{"formula": "process GeBr₃I(g) + e⁻ → GeBr₃(g) + I⁺(g) + 2e⁻", "xc": "CCSD(T)//ωB97X-D3(BJ)", "remark": "not checked against measurements", "thermochemical threshold energy at 0 K [eV]": 12.66}
{"formula": "CsCl-type CuSc", "case": "geometry optimized at the r²SCAN level", "xc": "DFT-PBEsol", "mean Fermi velocity [×10⁵ m/s]": 5.28}
{"formula": "CH₂-bridged OSG (SiCOH) with CH₂ at 25% of the bridging sites (modeled as Si₃₂C₁₆O₄₈H₃₂)", "case": "reaction Si-C + H2 → Si-H + H-C of one molecule with one Si-C bond, molecule in place before attack on Si with 1 O and 3 C ligands, at one bond of length 1.86 Å selected for a low TS, leaving C attached to 2 H and 2 Si at 99°, 107° and 132° relative to the bond", "xc": "r2SCAN+rVV10", "remark": "the glass is a bond-switching model", "distance from the attacked Si to the leaving C [Å]": 1.86, "distance from the attacked Si to the molecule's attacking H [Å]": 3.52, "distance from the molecule's attacking H to the transferred H [Å]": 0.74, "distance from the leaving C to the transferred H [Å]": 2.94}
{"formula": "the Σ7 (321)[-111] symmetric tilt grain boundary in rock-salt HfN", "xc": "DFT-r2SCAN", "radius of the largest interstitial hole, to the nearest nucleus [Å]": 2.17}